compound & symmetry & system & functional & remark & a_iso(¹⁷O) [MHz] & b(¹⁷O) in A∥ = a + 2b [MHz] & ¹⁷O CQ [MHz] & EFG asymmetry parameter η & Voronoi spin population of the atom [electrons] & Ns↑ − Ns↓ in the atom's PAW sphere [electrons] \\
\hline
baddeleyite-type hafnia & - & Mn substitutional on Hf, charge +2, spin 5/2, about C1 symmetry, nucleus: O with 1 Mn at 1.83 Å and 2 Hf at 2.12 to 2.17 Å, 1.83 Å from the atom with the most spin & HSE06 hybrid DFT & - & -2.07 & -4.02 & -4.33 & 0.20 & 0.094 & 0.001 \\
InGaZnO4 & P2/m & interstitial O, Ga and Zn ordered in rows, charge +1, spin 1/2, about Cs symmetry, nucleus: O with 1 O at 1.31 Å and 2 In at 2.27 Å, part of the defect, 1.31 Å from the atom with the most spin & HSE06 hybrid DFT & the state is in doubt & -34.3 & -77.0 & 16.0 & 0.76 & 0.424 & 0.007 \\